Formula	System	Functional	Result
isolated neutral Xe–Ba atom pair	lowest-lying state found, unrestricted orbitals	scalar-relativistic r²SCAN	expectation value of S² at a separation of 3.75 Å 0.00; expectation value of S² at a separation of 4 Å 0.00; expectation value of S² at a separation of 4.4 Å 0.00
isolated neutral Be–Os atom pair	lowest-lying state found, unrestricted orbitals	scalar-relativistic r²SCAN	expectation value of S² at a separation of 1 Å 2.03; expectation value of S² at a separation of 1.1 Å 2.05; expectation value of S² at a separation of 1.2 Å 2.07; expectation value of S² at a separation of 1.3 Å 2.16; expectation value of S² at a separation of 1.4 Å 2.23; expectation value of S² at a separation of 1.5 Å 2.32
isolated neutral Be–Hf atom pair	lowest-lying state found, unrestricted orbitals	scalar-relativistic r²SCAN	expectation value of S² at a separation of 1 Å 0.00; expectation value of S² at a separation of 1.1 Å 0.00; expectation value of S² at a separation of 1.2 Å 0.00; expectation value of S² at a separation of 1.3 Å 0.00; expectation value of S² at a separation of 1.4 Å 0.00; expectation value of S² at a separation of 1.5 Å 0.00
an isolated pair of neutral Be and Rb atoms	lowest electronic state found, spin-unrestricted	scalar-relativistic r²SCAN	expectation value of S² at a separation of 0.35 Å 3.76; expectation value of S² at a separation of 0.4 Å 3.76; expectation value of S² at a separation of 0.45 Å 3.76; expectation value of S² at a separation of 0.5 Å 3.76; expectation value of S² at a separation of 0.6 Å 3.76; expectation value of S² at a separation of 0.7 Å 3.76
isolated neutral He–Cs atom pair	lowest-lying state found, unrestricted orbitals	scalar-relativistic r²SCAN	expectation value of S² at a separation of 2.4 Å 0.75; expectation value of S² at a separation of 2.6 Å 0.75; expectation value of S² at a separation of 2.8 Å 0.75; expectation value of S² at a separation of 3 Å 0.75; expectation value of S² at a separation of 3.25 Å 0.75; expectation value of S² at a separation of 3.5 Å 0.75
isolated neutral Ge–Au atom pair	lowest-lying state found, unrestricted orbitals	scalar-relativistic r²SCAN	expectation value of S² at a separation of 0.35 Å 1.17; expectation value of S² at a separation of 0.4 Å 0.78; expectation value of S² at a separation of 0.45 Å 0.77; expectation value of S² at a separation of 0.5 Å 0.76; expectation value of S² at a separation of 0.6 Å 0.76; expectation value of S² at a separation of 0.7 Å 0.76
isolated neutral Mn–Rb atom pair	lowest-lying state found, unrestricted orbitals	scalar-relativistic r²SCAN	expectation value of S² at a separation of 1.2 Å 2.01; expectation value of S² at a separation of 1.3 Å 2.01; expectation value of S² at a separation of 1.4 Å 1.00; expectation value of S² at a separation of 1.5 Å 2.10; expectation value of S² at a separation of 1.6 Å 2.19; expectation value of S² at a separation of 1.8 Å 6.10
isolated neutral S–Zn atom pair	lowest-lying state found, unrestricted orbitals	scalar-relativistic r²SCAN	expectation value of S² at a separation of 1.8 Å 0.00; expectation value of S² at a separation of 2 Å 0.00
an isolated pair of neutral C and As atoms	lowest electronic state found, spin-unrestricted	scalar-relativistic r²SCAN	expectation value of S² at a separation of 0.4 Å 0.75; expectation value of S² at a separation of 0.45 Å 0.75; expectation value of S² at a separation of 0.5 Å 0.75; expectation value of S² at a separation of 0.6 Å 0.75; expectation value of S² at a separation of 0.7 Å 0.75; expectation value of S² at a separation of 0.8 Å 0.75
an isolated pair of neutral Ca and Sc atoms	lowest electronic state found, spin-unrestricted	scalar-relativistic r²SCAN	expectation value of S² at a separation of 0.5 Å 0.76; expectation value of S² at a separation of 0.6 Å 0.75; expectation value of S² at a separation of 0.7 Å 0.75; expectation value of S² at a separation of 0.8 Å 3.75; expectation value of S² at a separation of 0.9 Å 3.75; expectation value of S² at a separation of 1 Å 8.75
isolated neutral Ge–Ta atom pair	lowest-lying state found, unrestricted orbitals	scalar-relativistic r²SCAN	expectation value of S² at a separation of 0.8 Å 0.75; expectation value of S² at a separation of 0.9 Å 0.75; expectation value of S² at a separation of 1 Å 3.76; expectation value of S² at a separation of 1.1 Å 3.76; expectation value of S² at a separation of 1.2 Å 3.76; expectation value of S² at a separation of 1.3 Å 3.76
isolated neutral As–Pd atom pair	lowest-lying state found, unrestricted orbitals	scalar-relativistic r²SCAN	expectation value of S² at a separation of 2.2 Å 3.76